Q: What does rev-vdW-DF2//r²SCAN+rVV10 give for the etch step (*Si)3Si• + COF2(g) → (*Si)3SiF + COF(g) (the dangling bond taking F from COF2) on Si(111) capped by a monolayer of F, one on each topmost Si (1.15 nm² surface cell) (remark: not checked against measurements)?
A: The binding energy of the reactant on the surface before reaction (negative if bound) is -0.23 eV, the ΔE$_{rxn}$ (separated reactants → separated products) is -0.40 eV, the energy of reaction from the isolated reactants to the adsorbed products, without desorption is -0.51 eV and the desorption energy (E$_{des}$) of the gas-phase product is 0.11 eV.